Calculated properties

| Crystal | Space group | Case | Functional | Remark | Result |
|---|---|---|---|---|---|
| foordite (SnNb2O6) | - | - | mBEEF | - | strong-absorption edge at α = 10 × 10⁴ cm⁻¹ 2.601 eV; reflectance at 589 nm 22.93 %; refractive index at a wavelength of 589 nm 2.837; imaginary refractive index (589 nm) 0.044; refractive index at a wavelength of 193 nm 1.933; imaginary refractive index (193 nm) 1.621 |
| Mo2Co5NiAl4 | I4/mmm | - | PET-OMat-S (machine-learned potential) | - | softest optical mode frequency at q = 0 (negative if unstable) 136.3 cm-1 |
| Ti3Co2Au3 | P-62m | at a pressure of 4 GPa | r2SCAN | - | mean atomic volume 14.6 Å³ per atom |
| K3AlF6 | R-3 | - | PET-MAD-S 1.6+D3(BJ) (machine-learned potential) | without LO-TO splitting | ω_max(Γ) 571 cm-1 |
| Zr6In2N | P4/mmm | [110] axis strained uniaxially by -1% | PET-OMat-S (machine-learned potential) | - | mean atomic volume 20.2 Å³ per atom |
| ordered TiTe0.5Se0.5 | P-6m2 | - | BEEF-vdW | - | mean atomic volume 19.4 Å³ per atom |
| Ta5Se4 | I4/m | - | PET-OMAD-S (machine-learned potential) | - | softest optical mode frequency at q = 0 (negative if unstable) 78.99 cm-1 |
| AgBGeS4 | I-4 | - | PBEsol | - | strong-absorption edge at α = 10 × 10⁴ cm⁻¹ 2.160 eV; reflectance at 589 nm 33.91 %; refractive index at a wavelength of 589 nm 3.758; imaginary refractive index (589 nm) 0.328; refractive index at a wavelength of 193 nm 2.138; imaginary refractive index (193 nm) 1.972 |